Calculated properties

Task: estimate the HSE06 with spin-orbit coupling where it matters, at 300 K result for Sr2(AsO4)Cl [P21/c, no. 14].
Answer: density-of-states mass of the electrons in HSE06 0.46 mₑ

Task: estimate the r2SCAN+rVV10 result for NaLiMgSiTe4 [I-4].
Answer: volume 31 Å³/atom